Computed values

formula & case & functional & remark & result \\
\hline
H/Si(100)-(2×1) with one H at each end of every dimer & reaction Si-H* + Si2Cl6 → Si-Cl* + SiH(SiCl3)Cl2 (ligand's swap with surface hydrogen; SiCl3 = trichlorosilyl), simulation cell of area 1.18 nm² & rev-vdW-DF2//r2SCAN+rVV10 & not checked against measurements & activation barrier (from the adsorbed state) 1.34 eV; transition-state energy (relative to the separated reactants) 0.82 eV; reverse barrier (from the adsorbed products) 1.26 eV; overall barrier (largest rise from any state to a later one, desorption included) 1.34 eV \\
glassy InGaZnO$_4$ & Zn atom (bonded to 4 O; 3.01 Å from the defect) at an O vacancy holding two H (charge 0; as one H on metal and a hydroxyl; the missing O was bonded to 3 In; nearest metals In at 2.0 Å, In at 2.1 Å, In at 2.3 Å, Zn at 3.0 Å and Zn at 3.2 Å) & r2SCAN & such values missed their lab check; a learned potential made the glass; it may ionize in a larger cell; includes a lasting rearrangement of the glass & quadrupole coupling C_Q of ⁶⁷Zn 29.5 MHz; field-gradient asymmetry η 0.51 \\
amorphous SiO2 with 4.1 OH per nm² & etch step (*O)3Si(OH) + H2O(g) → (*O)2Si(OH)2 + *OH (H2O breaking the Si-O back bond), at a site where one Si atom starts bonded to O at 1.60, O at 1.63, O at 1.64, O at 1.64 Å, 1.45 nm² cell & ωB97M-V//r2SCAN+rVV10 with a CCSD(T) cluster correction & not checked against measurements; one patch of a glass that a learned potential made; one site of one small amorphous model; the surface is metastable, as it has a lower form & adsorption energy before reaction (negative if bound) -0.57 eV; reaction energy (from the separated reactants to the product) -0.85 eV \\
gaseous HfCl3(PMe3) & name: trichloro(trimethylphosphine)hafnium & ωB97M-V//ωB97X-D3(BJ) & not checked against measurements; a ground state's spin is unsure & adiabatic electron affinity 0.68 eV \\
diffusion of the Si vacancy along the coincidence interface of B20 CoSi(001) with two sheets of graphene & 4 surface cells on 15 of graphene, rotated 15°, with graphene strained by 0.8% and -3% & rev-vdW-DF2 & the same calculation in r2SCAN missed its lab check; an idealized interface; the defect probably lies lower away from the interface; not relaxed in its magnetic state; the interface was relaxed in a higher electronic state & segregation energy from the same defect in bulk CoSi (negative if bound) -0.31 eV \\
clean tungsten (110) surface & dichlorobis(cyclopentadienyl)hafnium adsorbed, supercell area of 1.13 nm² & r2SCAN+rVV10 & the adsorbed molecule has a nearly broken bond & change in the cell's dipole moment on adsorption (positive if its positive end points outward) 0.95 e Å; change in work function on adsorption -1.53 eV; zero-point correction to the adsorption energy -0.25 eV; harmonic entropy of adsorption (250 °C, 1 bar) -209 J/(mol K) \\
amorphous indium zinc oxide with an atomic In:Zn ratio of 1:1 & O atom (bonded to 4 Zn; 3.03 Å from the defect) at an O vacancy (charge +2; the missing O was bonded to 2 In and 2 Zn; nearest metals Zn at 2.1 Å, In at 2.3 Å, In at 2.5 Å, Zn at 3.0 Å and Zn at 3.1 Å) & r2SCAN & such values missed their lab check; a learned potential made the glass & quadrupole coupling C_Q of ¹⁷O 3.19 MHz; field-gradient asymmetry η 0.12 \\
polar orthorhombic (Pca2_1) HfO$_2$, Sc on 6.25% of cation sites, compensating O vacancies on 1.56% of O sites, uncompensated O vacancies on 3.12% of O sites & zero pressure, single Hf$_{30}$Sc$_2$O$_{61}$ SQS realization, uniform (no nucleation or domain walls) switching via Pbcm with through-plane O displacement past the cations & PBEsol & not checked against measurements & switching barrier 161.4 meV per formula unit; energy of the reversed state relative to the start, with the dopants left in place 15.4 meV per formula unit; spontaneous polarization (half the charge switched along c) 66.9 μC/cm² \\